First-principles data

formation of IrCl(CO)₂* and CO* from IrCl(CO)₃* on the (111) facet of Ir already carrying 5.8 CO* per nm², in-plane cell area 1.03 nm² by harmonic transition-state theory on r²SCAN+rVV10//rev-vdW-DF2 (remark: the same calculation in rev-vdW-DF2 missed its lab check on clean surfaces' barriers; the layer rearranges into a higher form than its reference, and a lower one may exist; may be too fast, as any rise to the separated fragments isn't counted) → log10(k_1/s⁻¹), forward step, T = 200 °C 10.1, log10(k_1/s⁻¹), forward step, T = 300 °C 10.5, log10(k_1/s⁻¹), forward step, T = 400 °C 10.8, log10 of the reactive uptake coefficient at 300 °C, excluding site blocking by the layer 0.0
elementary step *SiIN(C(CH₃)(NCH(CH₃)₂))(CH(CH₃)₂) → *iPr-amd + *SiI on CoSi₂(110) (Co/Si-terminated), iPr-amd: N,N'-diisopropylacetamidinate by harmonic transition-state theory on r²SCAN+rVV10//rev-vdW-DF2 (remark: the same calculation in rev-vdW-DF2 missed its lab check on barriers; no saddle, as the path falls straight to the products) → log10(k_1/s⁻¹), forward step, T = 200 °C 8.4, log10(k_1/s⁻¹), forward step, T = 300 °C 9.0, log10(k_1/s⁻¹), forward step, T = 400 °C 9.4, base-10 logarithm of the per-site reverse rate constant in s⁻¹ at 300 °C and unit coverages 1.1